crystal & symmetry & functional & reflectivity at 450 nm [%] & reflectivity at 550 nm [%] & reflectivity at 633 nm [%] & reflectivity at 650 nm [%] \\
\hline
GeInSc$_{2}$ & No. 11 & DFT (r2SCAN) & 44 & 47 & 46 & 45 \\
Ga$_{3}$In$_{3}$Sn & No. 176 & DFT (r2SCAN) & 92 & 91 & 91 & 91 \\